DFT results

C2 V2 Zr1 in R-3m, rhombohedral, on the lattice of TaV2C2 by HSE → density of states within about 0.2 eV of the Fermi level 0.254 states/eV per atom
Au2 Ti1 Zn1 in P4/mmm, tetragonal by r²SCAN → density of states within about 0.2 eV of the Fermi level 0.780 states/eV per atom, mean Fermi velocity 4.848 10⁵ m/s, Drude plasma energy (mean over directions) 6.182 eV, Drude plasma energy (in the basal plane) 6.556 eV, resistivity times mean free path, ρλ (mean over directions) 7.904 10⁻¹⁶ Ω m², resistivity times mean free path, ρλ (in the basal plane) 6.645 10⁻¹⁶ Ω m²
Cu1 Ge1 P1 Te1 in R3m, rhombohedral by r2SCAN+D3(BJ)-ATM → density of states within about 0.2 eV of the Fermi level 0.289 states/eV per atom, mean Fermi velocity 4.337 10⁵ m/s
Al1 Ru3 Ta1 in Cmcm, orthorhombic by HSE → density of states within about 0.2 eV of the Fermi level 0.230 states/eV per atom
eta-AuSn4 in Ccce, -1.6% biaxial strain in the (010) plane by GGA-PBEsol → density of states within about 0.2 eV of the Fermi level 0.426 states/eV per atom, mean in-plane stress, positive in tension -1.351 GPa
PdCu2 in C2/m, +2.4% uniaxial strain along [100], other dimensions held by HSE → density of states within about 0.2 eV of the Fermi level 0.216 states/eV per atom, energy relative to the unstrained cell 4.646 meV/atom, uniaxial stress, positive in tension 4.613 GPa
N1 Sn1 Ti2 in P6_3/mmc, hexagonal by r2SCAN+SOC → density of states within about 0.2 eV of the Fermi level 0.718 states/eV per atom
Zr2CuZn6 in P6/mmm by AM05 → density of states within about 0.2 eV of the Fermi level 0.453 states/eV per atom
Sr2TiAlO6 in Fm-3m by rMS-RPBEl → density of states within about 0.2 eV of the Fermi level 0.433 states/eV per atom
Au1 In1 in I4_1/amd, tetragonal by r2SCAN-L → density of states within about 0.2 eV of the Fermi level 0.397 states/eV per atom
ScHfNi in P4/nmm, on the lattice of YHfNi by r2SCAN-L → density of states within about 0.2 eV of the Fermi level 1.048 states/eV per atom
AlB2As2Sb in Imm2, on the lattice of GaB2As2Sb by HSE → density of states within about 0.2 eV of the Fermi level 0.032 states/eV per atom
Ag4 Au3 in Immm, orthorhombic, +2.4% uniaxial strain along [010] by GGA-PBEsol → density of states within about 0.2 eV of the Fermi level 0.242 states/eV per atom, energy relative to the unstrained cell 1.965 meV/atom, uniaxial stress, positive in tension 1.611 GPa
Ag1 Sc1 Y1 in I4mm, tetragonal by HSEsol → density of states within about 0.2 eV of the Fermi level 0.802 states/eV per atom, mean Fermi velocity 2.992 10⁵ m/s
NiAs-type SnCu in P6_3/mmc, hexagonal, +1.2% biaxial strain in the (10-10) plane by LAK → density of states within about 0.2 eV of the Fermi level 0.314 states/eV per atom, mean Fermi velocity 11.76 10⁵ m/s
Ag3 Al2 Cu3 in P-62m, hexagonal, on the lattice of Au3Ag3Al2 by BEEF-vdW → density of states within about 0.2 eV of the Fermi level 0.263 states/eV per atom